With DFT-HSE06, we obtain for La6Ge3I5 (C2/m) (r²SCAN geometry, b < c < a setting) (remark: without dispersion, so weakly bound layers or chains may lie too far apart) an average carrier speed at the Fermi level of 5.13 ×10⁵ m/s. With DFT-PBEsol, we obtain for Pd2YSi2 (I4/mmm) (at the r2SCAN equilibrium geometry) an average carrier speed at the Fermi level of 6.61 ×10⁵ m/s. Calculations on GaZr (I41/amd) (at the r2SCAN equilibrium geometry) with r2SCAN + SOC yield an average carrier speed at the Fermi level of 4.23 ×10⁵ m/s. With DFT-r2SCAN, we obtain for ScRh3 (Pm-3m) (r2SCAN structure) an average carrier speed at the Fermi level of 5.44 ×10⁵ m/s.